First-principles data

Within GGA-PBEsol, SiTe2 in No. 205 (under uniaxial strain of +1.6% in the [111] direction) is found to have a volume of 25.4 Å³ per atom.
Ba2HfO4 in No. 139 (+1% biaxial (110) strain at constant perpendicular cell length) was studied in HSE06@PBE, where its calculated smallest direct gap equals 5.182 eV.